Calculated properties

Within PBEsol+DMFT, N substituting for O (site 1 of 3) in Ba2CuSi2O7 (space group P-421m) (1 in 28) is found to have a largest lasting moment of a d shell in the paramagnet of 0.964 μB and a largest instantaneous moment of a d shell of 0.988 μB.
Neutral Si on the Se site (Si_Se) (site 2 of 2) in Sc4SiSe3 (space group I4/mmm) (vs. pure elements, 32 atoms/cell) was studied in optB88-vdW (remark: doubtful: it includes the strain energy of another functional's geometry), where its formation energy equals 1.8 eV.
Within DFT (r2SCAN), a neutral O vacancy defect (Vac_O) (next to 1 Ru and 1 Ta) in Ba2TaRuO6 (space group P4/mmm) (calculated in a cell of 30 atoms) is found to have a mean outward shift of the defect site's first shell of neighbours of -0.141 Å and a largest shift of a host atom of 0.279 Å.
A substitutional Ga impurity at the In site (Ga_In) (next to 4 As) in ordered In0.5Al0.5P0.25As0.75 (space group Pmm2) (sublattice concentration 1/8) was studied in HISS, where its calculated widest gap near the Fermi level equals 2.168 eV and its calculated gap between filled and empty levels equals 2.168 eV.
A substitutional Ti impurity at the Zr site (Ti_Zr) in ZrNbSi2As2 (space group P4mm) (sublattice concentration 1/4) was studied in hybrid DFT (HSE06), where its substitution energy equals 0.6 eV.
Within Stillinger-Weber (force field), ordered ZnSe0.5Te0.375S0.125 (space group R3m) is found to have a volume of 25 Å³ per atom.
HfZr2Rh2NiAl3 (space group Amm2) was studied in MACE-MPA-0 (machine-learned potential), where its volume equals 17 Å³ per atom.
Within hybrid DFT (HSE06), a substitutional Ru impurity at the In site (Ru_In) (site 1 of 7) in In7P4As3 (space group R3m) (sublattice concentration 1/21) (remark: doubtful) is found to have a calculated widest gap near the Fermi level of 0.309 eV, a net spin moment of the cell of 1 μB and a largest spin moment on one atom of 0.582 μB.